formula, symmetry, system, method, remark, result
cubic Al2 Pt1, "Fm-3m, #225", "freestanding 2.92-nm-thick (110)-oriented thin film, 14-atomic-layer-thick film", PBEsol on rescaled r2SCAN geometries, not checked against measurements, E − E_bulk per atom at 0 K 0.111 eV/atom; effective surface energy γ_eff at 0 K (excess energy per nominal area) 1.52 J m⁻²
trigonal N1 Ta2, "P-3m1, #164", "freestanding 1.78-nm-thick (10-10)-oriented thin film, atomic layers: 20, termination: Ta on both faces, as-cut spacing to next Ta layer: 0.89 Å", RPBE on rescaled r2SCAN geometries, not checked against measurements, "E − E_bulk per atom (0 K, μ of excess atoms set to that of metallic Ta) 0.234 eV/atom; surface energy per nominal area at 0 K (excess atoms referenced to Ta metal) 2.45 J m⁻²"
ScAl, Pm-3m, "free-standing 0.84 nm thick (100) film, 5 atomic layers, both faces Al-terminated", r2SCAN, not checked against measurements, "E − E_bulk per atom (0 K, μ of excess atoms set to that of metallic Al) 0.348 eV/atom; surface energy per nominal area at 0 K (excess atoms referenced to Al metal) 1.23 J m⁻²"
cubic Al1 Mo3, "Pm-3n, #223", "freestanding 1.42-nm-thick (100)-oriented thin film, 11-layer slab, Al/Mo-terminated on both sides", RPBE on rescaled r2SCAN geometries, not checked against measurements, "E − E_bulk per atom (0 K, μ of excess atoms set to that of metallic Al) 0.321 eV/atom; surface energy per nominal area at 0 K (excess atoms referenced to Al metal) 2.37 J m⁻²"
Pd2Al3, P-3m1, "free-standing 0.74 nm diameter [10-10] nanowire, 20 atoms per repeat, as Al12Pd8", PBEsol on rescaled r2SCAN geometries, not checked against measurements; partly reconstructed from the ideal cut; a lower structure may have been missed, E − E_bulk per atom at 0 K 0.900 eV/atom; effective surface energy γ_eff at 0 K (excess energy per nominal area) 1.70 J m⁻²
cubic Al2 Sc1, "Fd-3m, #227", "freestanding 1.96-nm-thick (111)-oriented thin film, atomic layers: 17, termination: Al on Sc (both surfaces), as-cut outer layer spacing: 1.64 Å", PBEsol on rescaled r2SCAN geometries, not checked against measurements, "E − E_bulk per atom (0 K, μ of excess atoms set to that of metallic Al) 0.122 eV/atom; surface energy per nominal area at 0 K (excess atoms referenced to Al metal) 1.07 J m⁻²"
Pt2Al3, P-3m1, "free-standing 0.44 nm diameter [10-10] nanowire, 7 atoms per repeat, as Al4Pt3", PBEsol on rescaled r2SCAN geometries, not checked against measurements; partly reconstructed from the ideal cut, "E − E_bulk per atom (0 K, μ of excess atoms set to that of metallic Pt) 1.557 eV/atom; surface energy per nominal area at 0 K (excess atoms referenced to Pt metal) 1.73 J m⁻²"
cubic Al1 Os1, "Pm-3m, #221", "freestanding 1.06-nm-thick (110)-oriented thin film, 5-atomic-layer-thick film", r2SCAN, not checked against measurements, E − E_bulk per atom at 0 K 0.420 eV/atom; effective surface energy γ_eff at 0 K (excess energy per nominal area) 2.65 J m⁻²